Calculated properties

NNaS2Y2 (space group P-3m1), neutral vacancy on the N sublattice / r²SCAN / M_tot(with vacancy) − M_tot(pristine): 0.00 μ_B